Calculated properties

Mo(110) deposited on V₆Si₅(110) by r²SCAN+rVV10 -> separation work 4.77 J/m2, shortest distance across the interface 2.35 Å, contact potential -0.296 eV
Fm-3m CsF(100) on I4/mmm Ba2SnO4(001) by r²SCAN+rVV10 with HSE06 band edges -> valence-band offset (CsF minus Ba₂SnO₄) -2.79 eV, conduction-band offset (CsF minus Ba₂SnO₄) 0.132 eV
YSe(100) deposited on Al(100) by r²SCAN+rVV10 -> separation work 1.69 J/m2, shortest distance across the interface 3.19 Å, contact potential -1.48 eV
Cu(001) on LiTaO3(10−10) (lithium niobate structure) by r²SCAN+rVV10 -> interface spacing 1.69 Å
Nb(110) deposited on BaTe₃(100) by r²SCAN+rVV10 (remark: this method failed a lab check: work of separation) -> separation work 2.64 J/m2
CuRhO₂(01-12)/ZnAl₂Te₄(100) heterointerface by r²SCAN+rVV10 with HSE06 band edges -> valence-band offset (CuRhO₂ minus ZnAl₂Te₄) -0.448 eV, conduction-band offset (CuRhO₂ minus ZnAl₂Te₄) -0.353 eV
TaB₂(0001) deposited on AlGaAs₂(100) [zincblende (110)], lattice match 2 by r²SCAN+rVV10 -> shortest distance across the interface 2.53 Å, interface dipole Δ 0.644 eV
SrZnO₂(101) deposited on Y₂SiO₅(10-1) by r²SCAN+rVV10 -> separation work 1.12 J/m2, shortest distance across the interface 1.94 Å, interface dipole Δ -2.04 eV
Pd/Ge(110) stack by DFT-r2SCAN -> interface energy E_int -2.99 J/m2
Al0.25Ga0.75As0.625P0.375/Al0.375Ga0.625As on Al0.375Ga0.625As(001) by HSE06 + SOC -> conduction-band offset (Al₀.₃₇₅Ga₀.₆₂₅As minus Al₀.₂₅Ga₀.₇₅As₀.₆₂₅P₀.₃₇₅) 0.000849 eV, valence-band offset (Al₀.₂₅Ga₀.₇₅As₀.₆₂₅P₀.₃₇₅ minus Al₀.₃₇₅Ga₀.₆₂₅As) -0.0283 eV, computed band gap Eg of Al₀.₂₅Ga₀.₇₅As₀.₆₂₅P₀.₃₇₅ 1.83 eV, computed band gap Eg of Al₀.₃₇₅Ga₀.₆₂₅As 1.81 eV
rhombohedral MoS₂(0001)/SnTe(100) heterointerface by r²SCAN+rVV10 with HSE06 band edges -> valence-band offset (MoS₂ minus SnTe) -1.12 eV, conduction-band offset (MoS₂ minus SnTe) 0.0327 eV
F-43m BeS(110) on I-42d CdSnAs2(110) by r²SCAN+rVV10 -> separation work 0.297 J/m2, shortest distance across the interface 2.27 Å, interface dipole Δ 0.0683 eV
TiSe₂(0001) on top of MoSe₂(0001) by r²SCAN+rVV10 with HSE06 band edges (remark: this method failed a lab check: a barrier's change between two metals on one substrate) -> Ec − EF at the interface 1.18 eV, EF − Ev at the interface 0.219 eV
amorphous Sc₀.₈Al₀.₂O₁.₅–4H-SiC interface by r²SCAN with hybrid band edges (remark: a learned potential made the glass; this method failed a lab check: barrier for electrons) -> conduction band discontinuity (Sc₀.₈Al₀.₂O₁.₅ relative to 4H-SiC) 0.777 eV
Hf₃Ge₂(110) deposited on CsBr(110) by r²SCAN+rVV10 (remark: this method failed a lab check: work of separation) -> separation work 0.707 J/m2
I4/mmm In(001) on P-42m AgIn5Se8(001) by r²SCAN+rVV10 (remark: this method failed a lab check: work of separation) -> separation work 0.552 J/m2